clean Cu2O(111) slab, reaction Cu* + MoF6(g) → [1 Mo in Cu's place, with 5 F adsorbed]* + CuF(g) at a top Cu atom (originally bonded to 1 O), periodic surface cell, 1.24 nm² in area
functional: rev-vdW-DF2//r2SCAN+rVV10
remark: not checked against measurements; another spin state is close in energy; its electronic state is in doubt; the new atom lies far from the old one's site
reaction energy ΔE of the surface conversion: 1.12 eV

amorphous SiO2 with 1.4 free OH per nm², reaction Si* + 2 In(CH3)3(g) → [2 In in Si's place, with 2 CH3 adsorbed]* + Si(CH3)4(g) at a top Si atom (originally bonded to 4 O), periodic surface cell, 1.45 nm² in area
functional: rev-vdW-DF2//r2SCAN+rVV10
remark: not checked against measurements; a state may be metastable; another Si also takes a fifth neighbour, which the equation doesn't show; one patch of a glass that a learned potential made; the site is in a strained three-membered ring; the surface is metastable, as it has a lower form
reaction energy ΔE of the surface conversion: -1.70 eV

clean NiO(100) slab, reaction Ni* + GaCl3(g) → [1 Ga in Ni's place, with 1 Cl adsorbed]* + NiCl2(g) at a top Ni atom (originally bonded to 5 O), periodic surface cell, 1.38 nm² in area
functional: ωB97M-V//r2SCAN+rVV10
remark: not checked against measurements
reaction energy ΔE of the surface conversion: -0.04 eV